Calculated properties

r2SCAN meta-GGA run on OsAcH₅ (Cmcm, orthorhombic) finished: average electron effective mass = 0.81 m₀